DFT results

According to DFT-r2SCAN, the Y_i^0 defect in Ga2PdY3Mg3 [P31m, No. 157] (27-atom supercell) (remark: doubtful: a label or description may not fit the structure that was computed) has a density of states within about 0.4 eV of the Fermi level of 0.501 states/eV per atom.
At the DFT-HSE06 level, a (010) slab of Ga2Pd6Sc [C2/m, No. 12] (6.7 Å slab) shows a calculated band gap of 0.00 eV.
According to vdW-DF-cx, a (101) slab of Co2CaAs2 [I4/mmm, No. 139] (11.0 Å slab) has a calculated band gap of 0.00 eV.
At the PBEsol+DMFT level, In2Au5Co [Pm, No. 6] shows a largest lasting moment of a d shell in the paramagnet of 1.214 μB, a largest instantaneous moment of a d shell of 1.698 μB and a mass enhancement of the quasiparticles of 2.938.
At the r2SCAN+rVV10 level, MnK2Cl4Br2 [I4/mmm, No. 139] (remark: doubtful: it includes the strain energy of another functional's geometry) shows an energy of formation of -1.70 eV per atom.
At the DFT-HSE06 level, the V_Al^0 defect in AlIn2P3 [P21, No. 4] (24-atom supercell) shows a calculated widest gap near the Fermi level of 0.562 eV and a calculated gap between filled and empty levels of 0.000 eV.
At the PET-OMAD-S (machine-learned potential) level, HfTa2MoC4 [C2/m] shows a lowest optical phonon at the zone centre (negative if imaginary) of -72.53 cm⁻¹.
At the MACE-MPA-0 (machine-learned potential) level, Ga2Fe12SiGe [I4/mmm, No. 139] shows a volume of 11.9 Å³ per atom.